PBE predicts that a neutral antimony self-interstitial (Sb(i)) in PbSb2O6-type strontium metaantimonate (27-site supercell) (remark: doubtful) has a total spin moment per cell of 0.302 μ_B and a maximum site-projected spin moment of 0.012 μ_B.
mBJ gives a neutral missing tin atom (v(Sn)) (4-fold site) in spinel tin nitride (28-site supercell) a total spin moment per cell of 4 μ_B and a maximum site-projected spin moment of 0.623 μ_B.
PBEsol predicts that neutral lithium at an interstitial site (Li(i)) in manganese(II) oxide (space group R-3m) (28-site supercell) has a total spin moment per cell of 0.969 μ_B and a maximum site-projected spin moment of 3.770 μ_B.
RPBE predicts that a neutral Sc vacancy in rock-salt ScN (space group Fm-3m) (32-atom cell) has a total spin moment per cell of 1.014 μ_B and a maximum site-projected spin moment of 0.085 μ_B.
PBEsol gives a neutral missing zirconium atom (v(Zr)) in ZrLi2TeO6 (space group R3) (40-site supercell) a total spin moment per cell of 4 μ_B and a maximum site-projected spin moment of 0.523 μ_B.
LDA predicts that a neutral missing phosphorus atom (v(P)) in FePI (space group Pmn2_1) (24-site supercell) (remark: doubtful: the moment doesn't fit the electron count, so bands are partly filled on this k-mesh) has a total spin moment per cell of 3.377 μ_B and a maximum site-projected spin moment of 1.205 μ_B.
PBE predicts that a neutral tantalum antisite on the lithium site (Ta(Li)) in lithium tantalate (space group Cmcm) (30-site supercell) (remark: doubtful) has a total spin moment per cell of 1.998 μ_B and a maximum site-projected spin moment of 0.536 μ_B.
PBEsol gives P substituting for O (4-fold site) in M'-YTaO4 (space group P2/c) (6.25% P) (remark: doubtful) a total spin moment per cell of 1 μ_B.
PBE gives a neutral Ga vacancy in Sc4GaN5 (space group R-3m) (40-atom cell) (remark: doubtful: the moment doesn't fit the electron count, so bands are partly filled on this k-mesh) a total spin moment per cell of 1.27 μ_B and a maximum site-projected spin moment of 0.162 μ_B.
rSCAN gives a neutral N vacancy in willemite-II Si3N4 (space group I-43d) (28-atom cell) a total spin moment per cell of 1 μ_B and a maximum site-projected spin moment of 0.110 μ_B.
PBE predicts that a neutral missing germanium atom (v(Ge)) (site 1 of 2) in Ge5SiN8 (space group I-4) (28-site supercell) has a total spin moment per cell of 4.001 μ_B and a maximum site-projected spin moment of 0.487 μ_B.
r²SCAN gives Ge substituting for N (site 6 of 6) in In2GaAl3N6 (space group P3m1) (1 in 18) a total spin moment per cell of 1 μ_B and a maximum site-projected spin moment of 0.209 μ_B.
optB88-vdW predicts that Sn substituting for Al (site 1 of 2) in Ga3AlN4 (space group P3m1) (16.7% Sn) (remark: doubtful) has a total spin moment per cell of 0.360 μ_B and a maximum site-projected spin moment of 0.093 μ_B.
AM05 gives a nitrogen substitutional on oxygen (N(O)) (site 3 of 3) in tantala (space group Cmmm) (10% N doping) a total spin moment per cell of 1 μ_B and a maximum site-projected spin moment of 0.445 μ_B.
AM05 gives a neutral missing selenium atom (v(Se)) in Hf2S3Se (space group P3m1) (24-site supercell) (remark: doubtful) a total spin moment per cell of 0.261 μ_B and a maximum site-projected spin moment of 0.033 μ_B.
r²SCAN+D3(BJ)-ATM gives a germanium substitutional on aluminum (Ge(Al)) (site 4 of 4) in Al4Se3S (space group P3m1) (sublattice concentration 1/16) (remark: doubtful) a total spin moment per cell of 0.111 μ_B and a maximum site-projected spin moment of 0.005 μ_B.